* monoclinic Fe-Co compound FeCo₅ in C2/m: DFT (r2SCAN) ρλ product along the least favorable axis 8.20 ×10⁻¹⁶ Ω m², transport spin polarization P_t 58 %
* Sc2Rh3Al9 in C2/c: DFT (r2SCAN) ρλ product along the least favorable axis 36.5 ×10⁻¹⁶ Ω m²
* monoclinic Rh-Pt-Bi compound RhPt₃Bi₄ in P2/m: DFT (r2SCAN) ρλ product along the least favorable axis 14.0 ×10⁻¹⁶ Ω m²
* orthorhombic V-Ir compound V₃Ir₅ in Cmmm: DFT (r2SCAN) ρλ product along the least favorable axis 17.4 ×10⁻¹⁶ Ω m²
* tetragonal Ti-Co-Pd compound Ti₄CoPd₃ in P4/mmm: DFT (r2SCAN) ρλ product along the least favorable axis 19.5 ×10⁻¹⁶ Ω m², transport spin polarization P_t 18 %
* CaPdCu2Ga4 in R-3m: DFT (r2SCAN) ρλ product along the least favorable axis 112 ×10⁻¹⁶ Ω m²
* UTcS3 in Pnma: DFT (r2SCAN) ρλ product along the least favorable axis 71.4 ×10⁻¹⁶ Ω m², transport spin polarization P_t 100 %
* orthorhombic Zr-Au compound ZrAu₃ in Pmmn: DFT (r2SCAN) ρλ product along the least favorable axis 20.2 ×10⁻¹⁶ Ω m²
* tetragonal Y-Sc-Ga compound YSc₃Ga₄ in P4/mmm: DFT (r2SCAN) ρλ product along the least favorable axis 19.6 ×10⁻¹⁶ Ω m²
* tetragonal calcium iridium aluminum silicide (CaIrAlSi₂) in I4̄m2: DFT (r2SCAN) ρλ product along the least favorable axis 31.7 ×10⁻¹⁶ Ω m²
* Ba8Pt2Au3 in C2/m: DFT (r2SCAN) ρλ product along the least favorable axis 52.0 ×10⁻¹⁶ Ω m²
* monoclinic manganese ruthenium selenide (Mn₂RuSe₄) in C2/m: DFT (r2SCAN) ρλ product along the least favorable axis 51.5 ×10⁻¹⁶ Ω m², transport spin polarization P_t 98 %
* tetragonal Rh-Cu compound Rh₄Cu₃ in I4/mmm: DFT (r2SCAN) ρλ product along the least favorable axis 10.5 ×10⁻¹⁶ Ω m², transport spin polarization P_t -1 %
* rhombohedral Pd-Au-Ga compound Pd₃AuGa₄ in R3: DFT (r2SCAN) ρλ product along the least favorable axis 19.7 ×10⁻¹⁶ Ω m²
* hexagonal aluminum tantalum sulfide (AlTa₄S₈) in P6₃/mmc: DFT (r2SCAN) ρλ product along the least favorable axis 68.0 ×10⁻¹⁶ Ω m²
* rhombohedral La-Sc-Ni compound La₃ScNi₈ in R3m: DFT (r2SCAN) ρλ product along the least favorable axis 24.6 ×10⁻¹⁶ Ω m²
* Er2Mg2Ru in I4/mmm: DFT (r2SCAN) ρλ product along the least favorable axis 18.7 ×10⁻¹⁶ Ω m²
* orthorhombic Ca-Mg-In compound CaMg₅In₆ in Immm: DFT (r2SCAN) ρλ product along the least favorable axis 12.0 ×10⁻¹⁶ Ω m²
* orthorhombic Ti-Ni-Ru-Zn compound TiNiRuZn in Pmmm: DFT (r2SCAN) ρλ product along the least favorable axis 38.0 ×10⁻¹⁶ Ω m²
* orthorhombic yttrium rhodium sulfide (Y₄RhS₃) in Cmmm: DFT (r2SCAN) ρλ product along the least favorable axis 27.5 ×10⁻¹⁶ Ω m²
* tetragonal Mg-Ag-Bi compound Mg₂AgBi in P4/mmm: DFT (r2SCAN) ρλ product along the least favorable axis 17.0 ×10⁻¹⁶ Ω m²
* trigonal Sc-Rh-Ga compound ScRh₃Ga₂ in P3̄m1: DFT (r2SCAN) ρλ product along the least favorable axis 24.1 ×10⁻¹⁶ Ω m²
* tetragonal Ti-Mo-Zn compound Ti₂MoZn in P4/mmm: DFT (r2SCAN) ρλ product along the least favorable axis 12.2 ×10⁻¹⁶ Ω m²
* tetragonal Ag-Au-Zn compound Ag₂Au₆Zn in P4₂/mnm: DFT (r2SCAN) ρλ product along the least favorable axis 11.8 ×10⁻¹⁶ Ω m²